Simulation summary

Within ωB97M-V//r2SCAN+rVV10, aniline adsorbed on Ge(100)-(2×1), with one SH and one H on each dimer, and every SH on the same side of the row (adsorbed without dissociation, 0.78/nm²) (remark: not checked against measurements) is found to have an adsorption energy (negative if bound) of -0.70 eV.
Within RPBE//rev-vdW-DF2, the reaction CH3OH* → CH3* + OH* on Ir(111) precovered with 1.9 acac per nm² (1.61 nm² cell, acac: acetylacetonate) (remark: not checked against measurements) is found to have a reaction energy (each species adsorbed separately) of -0.20 eV.
the third transition state of Ga-As bond oxidation in a Ga(OH)2(H2O)-AsH2 cluster representing GaAs, by Br2 in water (3 further explicit waters, etchant at 1 mol/L, multistep oxidation; at this point: Ga-Br forms, Ga-As breaks and As-Br breaks) was studied in B3LYP-D4/C-PCM, where its magnitude of the imaginary frequency equals 51 cm-1.
An O atom (neighbours Ga at 1.93 Å (which has 3 O), In at 2.15 Å (6 O), In at 2.22 Å (5 O); 2.9 Å from the defect) at an O vacancy holding one H (charge 0; as H on metal; the missing O was bonded to 1 In, 2 Ga and 1 Zn; nearest metals Ga at 1.8 Å, In at 1.9 Å, Zn at 2.6 Å, Ga at 2.6 Å and In at 3.6 Å) in amorphous phase of In-Ga-Zn-O with 1:2:1 cation stoichiometry was studied in LAK on r2SCAN geometries (remark: not checked against measurements; a learned potential made the glass; this form is never the stable one in HSE06), where its isotropic ¹⁷O hyperfine coupling equals -63.4 MHz, its principal ¹⁷O hyperfine value (smallest in size) equals -49.5 MHz, its principal ¹⁷O hyperfine value (middle in size) equals -49.8 MHz and its principal ¹⁷O hyperfine value (largest in size) equals -91.0 MHz.